ZrTe in P-6m2, Sc substituting for Zr, 1 in 18 / PBEsol / energy of substitution: -0.36 eV
VW2 in I4/mmm, Ti substituting for V, 1 in 9 / BEEF-vdW / energy of substitution: 0.26 eV
γ-germanium nitride, Re incorporated on the Ge sublattice (6-fold site), 1-in-12 replacement / HSE06 (remark: doubtful: it includes the strain energy of another functional's geometry) / energy of substitution: 1.34 eV
Pd₃Ta₂ in No. 139, W incorporated on the Ta sublattice, 1-in-10 replacement / PET-OMat-S (machine-learned potential) / energy of substitution: 0.71 eV